DFT results

In2NAs in P-4m2, same cell size and shape as In2NP; r2SCAN (remark: doubtful); density of states within about 0.2 eV of the Fermi energy 0.082 states/eV per atom